First-principles data

crystal	space group	theory	result
Na3Bi2VSe6	C2/m	r2SCAN+rVV10	net magnetization 0.17 μB/atom
C8H8BrN3O2S	P-1	r2SCAN+rVV10	conduction-band effective mass 8.40 m0
V3Cr2Ga2	C2/m	DFT (r2SCAN)	V 3d PDOS at EF (states/eV/V atom) 1.02; Cr 3d PDOS at EF (states/eV/Cr atom) 0.47; Ga 4s PDOS at EF (states/eV/Ga atom) 0.009; Ga 4p PDOS at EF (states/eV/Ga atom) 0.11
Ba7Sc(BO3)6	R-3	DFT (r2SCAN)	ρλ product along the least favorable axis 143 ×10⁻¹⁶ Ω m²; transport spin polarisation -100 %
K4CuPu3O12	Im-3m	DFT (r2SCAN)	net magnetization 0.17 μB/atom
Cs2GeSe4	C2/m	r2SCAN+rVV10	C11 33.9 GPa; C12 7.1 GPa; C13 11.9 GPa; C22 33.3 GPa; C23 6.3 GPa; C33 30.1 GPa
Ca3Br5Cl	Cmmm	r2SCAN+rVV10 shifted to the HSE06 gap	static refractive index n(0) 1.73; clamped-ion dielectric permittivity ε(∞) 3.00; refractive index at 589 nm 1.76; zero-frequency electronic birefringence Δn(0) 0.030; birefringence Δn at 589 nm 0.032; Abbe number 37
Ti3AsN2	P63/mmc	DFT (r2SCAN)	imaginary part of the dielectric constant due to interband transitions at 0.5 eV 73; imaginary part of the dielectric constant due to interband transitions at 0.75 eV 56; imaginary part of the dielectric constant due to interband transitions at 1 eV 58; imaginary part of the dielectric constant due to interband transitions at 1.25 eV 46; imaginary part of the dielectric constant due to interband transitions at 1.5 eV 33; imaginary part of the dielectric constant due to interband transitions at 2 eV 17
K4BrCl3	Cmmm	r2SCAN + spin-orbit coupling	r2SCAN+SOC band gap 5.40 eV
CaLa8Co4	C2/m	DFT (r2SCAN)	per-atom electron population of the occupied La(5d) states 2.3; EF-referenced center of mass of the occupied La 5d partial DOS -1.57 eV; per-atom electron population of the occupied La(4f) states 0.2; EF-referenced center of mass of the occupied La 4f partial DOS -1.43 eV; per-atom electron population of the occupied Co(3d) states 8.0; EF-referenced center of mass of the occupied Co 3d partial DOS -1.67 eV
HfMoSi	Pnma	DFT (r2SCAN)	real permittivity ε′ at 633 nm 7.9; imaginary part of the dielectric function at 633 nm 22
CaLa2SiN	P4/mmm	DFT (r2SCAN)	mean net atomic charge of Ca from Bader analysis 1.32 e; mean net atomic charge of La from Bader analysis 1.38 e; mean net atomic charge of Si from Bader analysis -2.20 e; mean net atomic charge of N from Bader analysis -1.89 e
NaPbLaBr6	P-31c	r2SCAN+rVV10 shifted to the HSE06 gap	static refractive index n(0) 1.94; clamped-ion dielectric permittivity ε(∞) 3.77; refractive index at 589 nm 2.00; zero-frequency electronic birefringence Δn(0) 0.024; birefringence Δn at 589 nm 0.024; Abbe number 20
gallium arsenate	Cmcm	DFT (r2SCAN)	a-axis hole effective mass 0.88 m0; hole effective mass along [001] 4.1 m0; b-axis hole mass mh,b 9.8 m0
Y2Co2O7	R-3	hybrid DFT (HSE06)	max abs(m) in Co atomic spheres 1.08 μ_B
Na6ICl5	C2/m	r2SCAN+rVV10	effective mass of holes in the [101] direction 1.0 m0; effective mass of holes in the [10−1] direction 6.3 m0